Computed values

Q: What does r²SCAN+U give for Na4CoO4 (space group P-1)?
A: The hull distance is 0.0 meV per atom and the volumetric mass density is 2.94 g/cm3.
Measurements on it find a density of 2.87 g/cm³ (triclinic, directly measured, not X-ray density).

Task: estimate the HSE06 + spin-orbit coupling result for free holes in dicesium disulfide (space group Immm).
Answer: Seebeck coefficient (1e+18 cm⁻³ doping, 600 K) 650 μV/K, Seebeck coefficient (1e+19 cm⁻³ doping, 600 K) 453 μV/K, Seebeck coefficient (1e+20 cm⁻³ doping, 600 K) 261 μV/K and Seebeck coefficient (1e+21 cm⁻³ doping, 600 K) 106 μV/K

Q: What does r²SCAN+rVV10 and r²SCAN give for cubic cesium tin tribromide?
A: The average energy of the polar longitudinal-optic modes is 20 meV.

Q: What does HSE06 + spin-orbit coupling give for electrons as charge carriers in 1T-hafnium disulphide?
A: The Seebeck coefficient (1e+18 cm⁻³ doping, 900 K) is -758 μV/K, the Seebeck coefficient (1e+19 cm⁻³ doping, 900 K) is -560 μV/K, the Seebeck coefficient (1e+20 cm⁻³ doping, 900 K) is -363 μV/K and the Seebeck coefficient (1e+21 cm⁻³ doping, 900 K) is -174 μV/K.

Q: What does r²SCAN+rVV10 give for C7H7ClCoN2O4 (space group C2/c)?
A: The heat capacity per unit mass at constant volume and 298 K is 0.845 kJ/(kg K).

Task: estimate the HSE06 + spin-orbit coupling result for holes in HfP2O6F2 (space group P-3m1).
Answer: (S²σ/τ)_max at T = 300 K 9.4 ×10¹⁰ W/(m K² s), (S²σ/τ)_max at T = 600 K 17 ×10¹⁰ W/(m K² s) and (S²σ/τ)_max at T = 900 K 22 ×10¹⁰ W/(m K² s)

Task: estimate the DFT-HSE06 result for C16H10CdCl2N10S2 (space group P-1).
Answer: electronic part of the relative permittivity (εel) 2.90, refractive index 1.70, birefringence Δn 0.327, normal-incidence reflectivity from ε∞ 0.068 and αel 47.2 Å³ per formula unit

Task: estimate the DFT-r2SCAN result for Ba2ZnTeO6 (space group Fm-3m).
Answer: one-dimensional rms displacement of Ba atoms at 298 K 0.074 Å, one-dimensional rms displacement of Zn atoms at 298 K 0.083 Å, one-dimensional rms displacement of Te atoms at 298 K 0.055 Å and one-dimensional rms displacement of O atoms at 298 K 0.087 Å